Simulation summary

CaLa₃Mn₄O₁₂ [Pm] | r2SCAN+U | closest Mn–O contact distance 1.95 Å | closest Ca–O contact distance 2.39 Å | closest La–O contact distance 2.43 Å
Fr₂LiNbS₄ [P-1] | r2SCAN+rVV10 | closest Nb–S contact distance 2.26 Å | closest Li–S contact distance 2.43 Å | closest Fr–S contact distance 3.49 Å
CsHgPdF5 [Imma] | r²SCAN | closest Pd–F contact distance 1.97 Å | closest Hg–F contact distance 2.25 Å | closest Cs–F contact distance 3.07 Å
Nd4Zr3TiO14 [R-3m] | r²SCAN | closest Ti–O contact distance 1.99 Å | closest Zr–O contact distance 2.09 Å | closest Nd–O contact distance 2.29 Å
Co₃Sb₅As [P2/m] | r²SCAN | closest Co–As contact distance 2.39 Å | closest Co–Sb contact distance 2.50 Å
Hf5ZrIn6 [Immm] | r²SCAN | first-neighbor distance r(Hf–Hf) 3.10 Å | first-neighbor distance r(In–In) 3.10 Å | closest Hf–Zr contact distance 3.12 Å
SrCaCoN₂ [C2/m] | r²SCAN | closest Co–N contact distance 1.80 Å | closest Ca–N contact distance 2.36 Å | closest Sr–N contact distance 2.55 Å
La2YMgTe5 [Cmc21] | r2SCAN+rVV10 | closest Mg–Te contact distance 2.67 Å | closest Y–Te contact distance 3.04 Å | closest La–Te contact distance 3.28 Å